formula & case & theory & remark & log10 θ$_{mol}$,eq (fractional, non-reactive) at 250 °C \\
\hline
amorphous Si$_{3}$N$_{4}$ with 4.3×10¹⁴ cm⁻² NH$_{2}$ and 4.3×10¹⁴ cm⁻² NH & Mo(C6H6)2 adsorbed, 1.16 nm² slab cell, gas phase at 10 Pa & transition-state theory on ωB97M-V//r²SCAN+rVV10 & not checked against measurements; a structure isn't fully relaxed; one patch of a glass that a learned potential made; the slab has a lower form & -4.7 \\
amorphous SiO2 with 4.1 OH per nm² & (1-ethyl-1,4-cyclohexadiene)(ethylbenzene)ruthenium adsorbed on a full inhibitor layer of trimethoxy(propyl)silane (bound by Si(nPr)(OMe)3 + H* → SiC5H13O2* + CH4O; 2.8 per nm²), less one molecule per cell,, 1.45 nm² cell, gas at 10 Pa & transition-state theory on r²SCAN+rVV10 & not checked against measurements; one patch of a glass that a learned potential made; the slab has a lower form; with estimated vibrations & -6.2 \\
bare (110) face of tungsten & bis(ethylbenzene)molybdenum adsorbed on a full inhibitor layer of butanal (bound by butanal → C4H7O* + ½ H2; 4.0 per nm²), less one molecule per cell,, 1.48 nm² slab cell, gas phase at 10 Pa & transition-state theory on optB88-vdW//r²SCAN+rVV10 & not checked against measurements; with estimated vibrations & -3.4 \\
bare (0001) face of ruthenium & (2,4-dimethylpentadienyl)(ethylcyclopentadienyl)ruthenium adsorbed on a full inhibitor layer of butanal (bound by butanal → C4H7O* + ½ H2; 3.8 per nm²), less one molecule per cell,, 1.57 nm² slab cell, gas phase at 10 Pa & transition-state theory on r²SCAN+rVV10 & not checked against measurements; with estimated vibrations & -8.6 \\